Computed values

| Compound | Space group | Method | Result |
|---|---|---|---|
| Li2Ti2ON2 | R3m, rhombohedral | r2SCAN | formation energy -1.80 eV/atom |
| NbOs3 | Pm-3m, cubic | derived from r2SCAN and from Eliashberg theory (on PBEsol's linear response) | thermodynamic critical field at 0 K 144 mT |